First-principles data

Calculations on rhombohedral YAl3Ge3 (space group R-3) with r2SCAN meta-GGA yield a colour CIELAB (L*) of 73, a colour CIELAB (a*) of 1, a colour CIELAB (b*) of -6 and a colour CIELAB (C*) of 6.
Calculations on tetragonal Bi2AmO4I (space group P4/mmm) with r2SCAN meta-GGA yield a mean Bader charge (Bi) of 1.83 e, a mean Bader charge (Am) of 2.12 e, a mean Bader charge (O) of -1.28 e and a mean Bader charge (I) of -0.65 e.
With r2SCAN meta-GGA, we obtain for orthorhombic Ba4NiZn3 (space group Pmm2) an interband ε2 (0.5 eV) of 69, an interband ε2 (0.75 eV) of 42, an interband ε2 (1 eV) of 32, an interband ε2 (1.25 eV) of 20, an interband ε2 (1.5 eV) of 15 and an interband ε2 (2 eV) of 11.
With r2SCAN meta-GGA, we obtain for trigonal Cs2SnAs2O6 (space group P-3m1) an energy above hull of 11 meV/atom, a cohesive energy of 4.17 eV/atom, a density of 5.18 g/cm³ and a formation energy with spin-orbit coupling of -1.676 eV/atom.